Simulation summary

## hydroxylated monoclinic HfO2(-111), with 2.3 terminal OH and 2.3 bridging OH per nm², band of the O-H stretch of OH bonded to Hf (one mode per cell) at the reacting site before the step O-H* + GaEt3 → O-GaEt2* + C2H6, 1.3 nm² cell
PBEsol results
remark: not checked against measurements
infrared intensity (per cell, field normal to the surface): 10 km/mol

## β-ZrF4(-111), reaction Zr* + 4 F* + 4 H2(g) → Zr vacancy + ZrH4(g) + 4 HF(g) at a top Zr atom (originally bonded to 6 F), 1.80 nm² cell
HSE06-D3(BJ)//r2SCAN+rVV10 results
remark: r2SCAN+rVV10 missed its lab check on which materials etch
overall reaction energy per atom removed: 11.36 eV

## alpha-aluminum oxide (space group R$\bar{3}$c, no. 167), vacant Al site next to a Si substitutional on Al, charge 0, C3 symmetry, atom: the defect's Si, with 6 O as neighbours
HSE06 at r2SCAN's lattice results
single-atom (Einstein) wavenumber (stiffest axis, with all other atoms held): 540 cm-1

## N_O defect near the Al$_2$O$_3$-on-Al$_{0.25}$Ga$_{0.75}$N(0001) interface, 1.0 Å into the amorphous Al2O3 from interface 1, the Ga face, (0001), of Al0.25Ga0.75N against Al2O3, at a site bonded to 2 Al + 1 Ga
HSE06 results
remark: one site in one model
net spin moment (charge state +4): 1 μB
length of the N atom's shortest bond, to O (charge state +4): 1.285 Å
intrinsic atomic orbital (IAO) charge of the N atom (charge state +4): 0.11 e
largest Hirshfeld spin of one atom, on N (charge state +4): 0.51 μB

## Al(CH$_3$)$_2$Cl* → Al(CH$_3$)Cl* + CH$_3$* on Al/Ni-terminated NiAl(110) with 22.4 Ni/nm² preadsorbed, 0.94 nm² cell
rev-vdW-DF2 results
remark: this method missed its lab check on clean surfaces' barriers; the surface itself rearranges; the program warned about an electronic state; the layer rearranges into a higher form than its reference, and a lower one may exist
activation barrier from the adsorbed reactant: 0.11 eV

## monoclinic ZrO$_2$(001), bare and reconstructed, recoil ejection of Zr from the surface, kick along the outward normal to the Zr atom, which has 5 Zr-O bonds to the surface and lies 0.92 Å below the highest atom, 1.07 nm² cell at 0 K, one trajectory after a recoil of 12.57 eV, the departing fragment being the kicked atoms with any ligands that hung on them, less any that have broken away
r2SCAN molecular dynamics results
remark: may be off, as the trajectory didn't conserve energy well
greatest force pulling the departing fragment back: 5.11 eV/Å
rise of the departing fragment at the greatest force: 0.60 Å

## gaseous BCl2(NMe2), name: dichloro(dimethylamino)borane
binary-encounter-Bethe (BEB) theory on Hartree-Fock orbitals with an ωB97M-V threshold results
remark: this method missed its lab check
peak total electron-impact ionization cross section: 15.0 Å²

## amorphous Ga$_2$O$_3$ (a-Ga$_2$O$_3$), O atom (bonded to 2 Ga; to 3 Ga without the defect; 1.68 Å from the defect) at an O vacancy (charge +2; the missing O was bonded to 3 Ga; nearest metals Ga at 1.6 Å, Ga at 2.0 Å, Ga at 2.1 Å, Ga at 3.6 Å and Ga at 3.6 Å)
LAK on r2SCAN geometries results
remark: such values missed their lab check; a learned potential made the glass; includes a lasting rearrangement of the glass; the sign means little, as η is near 1
quadrupole coupling C_Q of ¹⁷O: 4.87 MHz

## a shorted capacitor of polar (Pca21) ZrO2 (111) between Ru(0001) electrodes, 6 cation planes thick, hcp Ru strained to fit the film, abrupt single-domain model, polarization counted from cubic fluorite, with 1/2 F added for each outermost cation at its top interface, polarized away from the top interface
PBEsol on r2SCAN+rVV10 geometries results
remark: the same calculation in HSE06 missed its lab check
electron barrier (interface that the polarization points away from): 1.45 eV
electron barrier (interface that the polarization points toward): 1.63 eV
hole barrier (interface that the polarization points away from): 2.40 eV
hole barrier (interface that the polarization points toward): 2.23 eV

## amorphous InGaO_x (In/Ga = 1/2), O atom (bonded to 1 In and 3 Ga at 1.93 to 2.15 Å), defect-free, quenched sample 4
r2SCAN with semicore states results
remark: such values missed their lab check; a learned potential made the glass
quadrupole coupling C_Q of ¹⁷O: 1.69 MHz

## HfB2 (space group P6/mmm), Cr migration by the vacancy mechanism, on Hf's site, paired with a vacancy of Hf
r2SCAN results
Bader charge of Cr (in the lowest state): 1.09 e
magnetic moment of Cr (in the lowest state): 2.20 μB
relaxation volume (in the lowest state): -7.9 Å³
shortest Cr-B distance (in the lowest state): 2.43 Å
shortest Cr-Hf distance (in the lowest state): 3.07 Å

## free-standing wurtzite (P6_3mc) AlN(0001) slab with 7 cation layers, 2×2 cell, with 3 × (OH⁻ added on the positive face and H⁺ added on the negative face), doped with 1 La for Al per 33 Å² cell, dopants in the outermost cation layer at the polarization's negative face
r2SCAN+rVV10 results
remark: not checked against measurements; includes a lasting rearrangement of the host; sensitive to the arrangement of H; the k-mesh can miss a band edge
ionisation energy (polarization's positive face): 5.37 eV
ionisation energy (polarization's negative face): 1.51 eV
electron affinity (polarization's positive face): 4.88 eV
electron affinity (polarization's negative face): 1.02 eV
calculated band gap (counting any surface states): 0.49 eV

## rhombohedral LAO, Ru substitutional on La
r2SCAN with HSE06 band edges results
zero phonon line (hole capture at charge -1): 2.76 eV
relaxation energy (hole capture at charge -1): 0.97 eV
mean phonon energy (hole capture at charge -1): 62 meV
lower bound on the Huang Rhys factor (hole capture at charge -1): 15.5
classical barrier to nonradiative capture (hole capture at charge -1): 0.82 eV
emission width at 300 K (hole capture at charge -1): 0.63 eV

## CoSi2 (space group Fm-3m), Sb migration by the vacancy mechanism, on Si's site, paired with a vacancy of Si, rich limits set by the pure elements or spontaneous vacancies, ignoring other compounds
r2SCAN results
remark: this method missed its lab check; an upper bound; diffusion in real samples may be far faster
activation energy of diffusion with equilibrium vacancies (Co-rich): 3.21 eV
activation energy of diffusion with equilibrium vacancies (Si-rich): 3.83 eV

## AlN(0001) with 75% OH and 25% H$_2$O on the top-layer Al sites, N atom (in NH4, which has no bond to the surface; bonded to 4 H; donating 3 H bonds to O) of reacted NH3 (turned into NH4 (with H from the slab, with no bond to the surface)), coverage 1.00 per nm²
HSE06 ΔSCF on r2SCAN+rVV10 geometries results
remark: its lab check passed, but had no case like this; the slab has an unscreened polarization field; the surface is metastable, as it has a lower form; the slab's own field lowers the top's lines by roughly 0.55 eV against the substrate's; other products may be lower
core-level N 1s binding energy (from the vacuum level of the adsorbate-free surface, calibrated to one measured line): 406.11 eV
core-level N 1s binding-energy shift (relative to the substrate's own line): 4.22 eV

## dissociation step O$_2$(a) → 2 O(a) over Ir(111) with a Cp ligand density of 1.9 nm⁻², 1.61 nm² cell
harmonic transition-state theory on rev-vdW-DF2 results
remark: this method missed its lab check on clean surfaces' barriers; the layer has a lower arrangement that the search missed
log10 of the backward rate constant in s⁻¹ (300 °C, per site at unit coverages): -6.9

## C on Si's site with added H near the interface of pseudomorphic Si0.75Ge0.25 on Si(001), 3.4 Å into the Si0.75Ge0.25 from interface 1
HSE06 results
remark: one site in one model; this method missed its lab check
isotropic Si-29 hyperfine coupling of the atom with the most spin (charge state 0): -137.4 MHz

## magnesium aluminum oxide spinel, Li substitutional on Al
r2SCAN with HSE06 band edges + a polaron self-interaction correction results
remark: such peaks were too low in GaN
emission peak if radiative (electron capture at charge -1): 3.09 eV

## amorphous InZnO_x (In/Zn = 5/1), O atom (bonded to 4 In; 3.68 Å from the defect) at interstitial H (charge -1; as a hydroxyl; nearest metals Zn at 2.4 Å, Zn at 2.4 Å, Zn at 2.5 Å, In at 2.5 Å and In at 3.1 Å)
r2SCAN results
remark: not checked against measurements; a learned potential made the glass; metals trap two of the electrons, and in HSE06 such forms are almost never as stable as charge +1; includes a lasting rearrangement of the glass; without the cell's charged background, about 0.2 eV higher per unit of positive charge; with the core hole its sign may differ
initial-state O 1s binding-energy shift (relative to its element's mean in the defect-free film): -0.57 eV
initial-state O 1s binding-energy shift (relative to the same atom without the defect): -0.54 eV

## the reaction RuO(CH2CHCHCH2)* → Ru(CH2CHCHCH2)* + O* on Ru(10-15) precovered with 8.9 O per nm², 1.35 nm² cell
rev-vdW-DF2 results
remark: the layer rearranges into a higher form than its reference, and a lower one may exist; the search may have missed a lower arrangement of the layer
Ru-O distance in the transition state (breaking bond): 2.31 Å
magnitude of the transition state's imaginary frequency (rigid slab): 158 cm-1
net Bader charge on the adsorbate in the transition state: -0.49 e
zero-point correction to the forward barrier: -0.04 eV

## Al3Zr (space group I4/mmm), free-standing 0.47 nm diameter [100] nanowire, D023 structure, 4 atoms per repeat, as Al3Zr
r2SCAN results
remark: magnetic here, unlike the bulk, perhaps spuriously; functionals differ widely on its moments
density of states at the Fermi level: 0.391 states/(eV atom)

## InGaZnO$_4$ (amorphous, quench rate = 270 K/ps), O vacancy holding one H (charge 0; as H on metal; the missing O was bonded to 1 In, 1 Ga and 2 Zn; nearest metals Ga at 1.8 Å, Zn at 1.9 Å, Zn at 2.2 Å, In at 2.4 Å and Zn at 3.4 Å)
HSE06 results
remark: not checked against measurements; a learned potential made the glass; it may ionize in a larger cell
energy relative to the mean of the two neighbouring charge states (positive if this form is never stable): 0.92 eV

## amorphous InGaO_x (In/Ga = 1/5), H atom (neighbours Ga at 1.55 Å (which has 3 O); nearest O at 2.49 and 2.55 Å) at an O vacancy holding one H (charge +1; as H on metal; the missing O was bonded to 1 In and 2 Ga; nearest metals Ga at 1.7 Å, In at 2.2 Å, Ga at 2.8 Å, Ga at 3.0 Å and Ga at 3.3 Å)
HSE06 on r2SCAN geometries results
remark: such values missed their lab check, which had only other elements; a learned potential made the glass; includes a lasting rearrangement of the glass
quadrupole coupling C_Q of ²H: 0.076 MHz
field-gradient asymmetry η: 0.07

## an O vacancy with added 2 H near the interface of amorphous Al2O3 on β-Ga2O3(-201), 3.1 Å into the amorphous Al2O3 from interface 1
HSE06 results
remark: one site in one model; its depth differs with its charge
net spin moment (charge state +3): 1 μB
largest Hirshfeld spin of one atom, on H (charge state +3): 0.32 μB